First-principles data

- Rh_2 on W(110)-(2×1)-O (0.5 ML, threefold hollow sites), lowest-energy configuration found, surface reaction allowed: r2SCAN+rVV10 (remark: this method missed its lab check; it reacts with the surface, and a lower structure may well be missing) energy gain per atom on clustering of isolated adatoms (positive if clustering is favorable) 0.15 eV, E_f/atom, referenced to the bulk metal 0.19 eV
- nonpolar o-phase (Pbcn) Hf0.5Zr0.5O2 (101) film with 8 layers of metal ions and vacuum on both sides, indexed with a = 4.9 Å, b = 5.7 Å, c = 5.2 Å, alternating Hf/Zr layers, coverage of 3 H2O per 41 Å² surface cell on each side: r2SCAN+rVV10 (remark: not checked against measurements; sensitive to the arrangement of H) magnitude of the vacuum potential step across the slab 0.01 eV
- the sublimation Zn(C4H7)2(s) → Zn(C4H7)2(g) (C4H7 has SMILES [CH-]=C(C)C), chain structure, space group P21, 16 formula units per primitive cell: PBE0-D4//rev-vdW-DF2 (remark: the same calculation in rev-vdW-DF2 missed its lab check on differences between like compounds) energy of sublimation in the static-lattice approximation 95.3 kJ/mol, approximate solid-to-gas enthalpy change at 298 K (static energy change − 2RT) 90.4 kJ/mol, change in D4 dispersion energy on sublimation (static, gas minus crystal) 87.1 kJ/mol
- amorphous oxide with a metal composition of In:Ga:Zn = 5:1:6, Zn atom (bonded to 4 O; 3.67 Å from the defect) at an O vacancy holding one H (charge +1; as H on metal; the missing O was bonded to 2 In and 1 Ga; nearest metals Ga at 1.8 Å, In at 2.5 Å, In at 2.5 Å, Zn at 3.2 Å and In at 3.6 Å): r2SCAN (remark: not checked against measurements; a learned potential made the glass; without the cell's charged background, about 0.2 eV higher per unit of positive charge; with the core hole its sign may differ) Zn 1s XPS binding energy shift (initial-state approximation) referenced to the mean of all Zn sites in the defect-free film -0.14 eV, initial-state zinc 1s core-electron binding energy minus that of the same atom without the defect 0.04 eV